Computed values

Q: What does LAK on r2SCAN geometries give for rutile GeO2 (P42/mnm) doped with Cl on 3.12% of the O sites (2.2×10²¹ cm⁻³) (periodic dopants in the neutral charge state, lattice vectors of the r2SCAN-relaxed undoped host, spin-orbit effects omitted) (remark: the same calculation in HSE06 missed its lab check)?
A: The c-axis electron conductivity mass of the pristine host under equivalent rigid-band n-type doping is 0.488 m₀ and the optical mass tensor component normal to c for undoped host bands rigidly filled to the same electron density is 0.592 m₀.

Task: estimate the PBE0-D3(BJ) on r2SCAN+rVV10 geometries result for one H2O molecule in amorphous-phase GeSe2 (lowest-energy interstitial site of one cell, centre 2.98 Å from the nearest pristine host atom, shortest contact with the host H···Se 2.59 Å) (remark: not checked against measurements; a learned potential made the glass).
Answer: incorporation energy E_inc (free-gas reference, negative means bound) -0.45 eV

Task: estimate the rev-vdW-DF2 result for the reaction W((CH3)3CN)2(N(CH3)2)2(g) + 5 chd(g) → W(s) + 5 cyclo[CH2CH2CH2CH2CHCH](g) + 2 CH3C(CH2)CH3(g) + 4 HCN(g) (chd: 1,3-cyclohexadiene) (remark: this method missed its lab check, putting depositions too far uphill).
Answer: reaction energy (electronic) 2.71 eV, thermodynamic driving force as ΔG of reaction at 200 °C, each gas at 1 bar -1.16 eV, thermodynamic driving force as ΔG of reaction at 300 °C, each gas at 1 bar -1.90 eV and thermodynamic driving force as ΔG of reaction at 400 °C, each gas at 1 bar -2.63 eV

Task: estimate the DFT (r2SCAN) result for a Mg–Te defect pair (Mg(Ga)–Te(As)) in zinc-blende gallium arsenide (most stable configuration of each charge state).
Answer: lowest principal elastic dipole moment at charge 0 (positive sign: defect expands the lattice) 7.2 eV, middle principal value of the elastic dipole tensor Pij at q = 0 (positive = expands the crystal) 9.3 eV and maximum eigenvalue of the elastic dipole tensor Pij for q = 0 (positive = expansive) 9.3 eV